Calculated properties

[r2SCAN+rVV10] Sn4Sb3 (tin antimonide) in R-3m, no. 166: electronic density of states N(E_F) with SO coupling = 0.31 per eV per atom
[r2SCAN+U] CoAm2(SO4)2(TeO3)2 in P-1, no. 2: hole mass 2° off the a-axis = 43 m0
[r2SCAN] Sr2Ag3Al5 intermetallic in Ibam, no. 72: ħω_p (intraband, unscreened) = 4.29 eV, lowest plasmon excitation energy = 11.90 eV, plasmonic FOM (−Re ε/Im ε) at 633 nm = 0.60, solar-weighted absorptance of an optically thick sample = 33 %, luminous transmittance T_lum for a 10 nm thin film = 35 %, energy width ΔE of the hyperbolic window = 0.00 eV
[r2SCAN] Pt5AuZn6 in Cmmm: electronic density of states N(E_F) with SO coupling = 0.20 per eV per atom
[r2SCAN] YHfGe4 (yttrium hafnium germanide) in Amm2, no. 38: ħω_p (intraband, unscreened) = 4.12 eV, minimum unscreened plasma energy over polarizations = 2.29 eV, lowest plasmon excitation energy = 16.84 eV, plasmonic FOM (−Re ε/Im ε) at 633 nm = 0.03, solar-weighted absorptance of an optically thick sample = 42 %, luminous transmittance T_lum for a 10 nm thin film = 24 %
[r2SCAN] samarium oxide fluoride in Pnma, no. 62: number of 5d electrons per samarium atom in filled states = 1.2, occupied Sm 5d band center relative to the valence band maximum = -2.36 eV, number of 2p electrons per oxygen atom in filled states = 4.9, occupied O 2p band center relative to the valence band maximum = -1.10 eV, number of 2p electrons per fluorine atom in filled states = 5.6, occupied F 2p band center relative to the valence band maximum = -3.81 eV
[r2SCAN] Sc12ZnIn3 intermetallic in P4/mmm, no. 123: heat of formation = -0.3 eV per atom
[r2SCAN] Co5Al2SiB2 in P4/mbm, no. 127: heat of formation = -0.4 eV per atom
[r2SCAN] K2LaAcO4 (potassium lanthanum actinium oxide) in P2/m, no. 10: hole mass 3° off the a-axis = 1.2 m0, m_h* along b = 1.5 m0, hole eff. mass (3° from ab-plane normal) = 6.8 m0
[r2SCAN] CrIrBe4 intermetallic in F-43m, no. 216: Re(ε) at 633 nm = 12, imaginary dielectric function ε_2(633 nm) = 16
[r2SCAN] Ca3Ni6Sb4As2 in Immm: electronic density of states N(E_F) with SO coupling = 0.48 per eV per atom
[r2SCAN] Nb13In2 in P-1: shear modulus μ = 41.4 GPa, Young's modulus E = 114 GPa, Poisson's ratio σ = 0.38, mass per unit volume = 8.63 g/cm^3, K = 161 GPa, elastic anisotropy (universal index) = 0.11
[r2SCAN] Sc4NiPt3 intermetallic in Pmmm, no. 47: 11 component of the elastic stiffness tensor in Voigt notation = 192 GPa, 12 component of the elastic stiffness tensor in Voigt notation = 120 GPa, 13 component of the elastic stiffness tensor in Voigt notation = 117 GPa, 22 component of the elastic stiffness tensor in Voigt notation = 209 GPa, 23 component of the elastic stiffness tensor in Voigt notation = 96.3 GPa, 33 component of the elastic stiffness tensor in Voigt notation = 205 GPa
[r2SCAN] BaGeN2 in Cmce: electron DOS effective mass = 0.36 m0, conduction band effective density of states N_c at 300 K = 5.4e+18 per cm³, energy separation to the next conduction band = 0.49 eV, hole effective mass = 1.4 m0, valence band DOS mass = 2.1 m0, effective valence band density of states (300 K) = 7.5e+19 per cm³
[r2SCAN+rVV10] fluorite-type strontium dichloride: calculated change in the smallest direct energy gap per unit volumetric strain = 0.58 eV, K = 39.8 GPa [experiment: bulk modulus = 36.81 GPa (fluorite, 298 K, adiabatic, from single-crystal constants, Brillouin scattering elastic constants)]
[r2SCAN] Sc2Ni8P in Amm2: V/N = 13 Å³ per atom
[r2SCAN] Nb3Sb (niobium antimonide) in Pm-3n, no. 223: shear modulus μ = 86.9 GPa, Young's modulus E = 225 GPa, Poisson's ratio σ = 0.29, mass per unit volume = 9.03 g/cm^3, K = 180 GPa, elastic anisotropy (universal index) = 0.23 [experiment: density = 9.126 g/cm³ (β-W)]
[r2SCAN] Pd4Al3Ge (palladium aluminum germanide) in R3, no. 146: ħω_p (intraband, unscreened) = 4.53 eV, lowest plasmon excitation energy = 18.15 eV, solar-weighted absorptance of an optically thick sample = 45 %, luminous transmittance T_lum for a 10 nm thin film = 21 %, energy width ΔE of the hyperbolic window = 0.00 eV, mean ε2 over 800–2500 nm (interband only, no Drude term) = 20
[r2SCAN+rVV10] Ba2Au2Sb in C2/m: number of 5p electrons per barium atom in filled states = 6.0, DOS-weighted average of E − E_F over occupied Ba 5p states = -13.89 eV, number of 5d electrons per gold atom in filled states = 9.8, DOS-weighted average of E − E_F over occupied Au 5d states = -4.32 eV, number of 5s electrons per antimony atom in filled states = 1.8, DOS-weighted average of E − E_F over occupied Sb 5s states = -9.07 eV
[r2SCAN] ordered Ta0.1875Nb0.8125 in Amm2, no. 38: heat of formation = 0.0 eV per atom
[r2SCAN] Ca5Pt3 in I4/mcm: lightness in the CIE L*a*b* color space = 76, a* = 3, b* value = 8, CIE 1976 a,b chroma = 8
[r2SCAN] Ta2MnSi3 (tantalum manganese silicide) in P63/mmc, no. 194: shear modulus μ = 139 GPa, Young's modulus E = 348 GPa, Poisson's ratio σ = 0.25, mass per unit volume = 10.5 g/cm^3, K = 228 GPa, elastic anisotropy (universal index) = 0.11
[r2SCAN+U] C16H12N4O22Rb2U in P-1, no. 2: electron DOS effective mass = 19 m0, conduction band effective density of states N_c at 300 K = 2.1e+21 per cm³, energy separation to the next conduction band = 0.08 eV, hole effective mass = 12 m0, valence band DOS mass = 9.9 m0, effective valence band density of states (300 K) = 7.8e+20 per cm³
[r2SCAN] thallium dodecahydro-closo-dodecaborate in Fm-3, no. 202: mean Bader effective charge Q_B of Tl = 0.81 e, mean Bader effective charge Q_B of B = 0.50 e, mean Bader effective charge Q_B of H = -0.64 e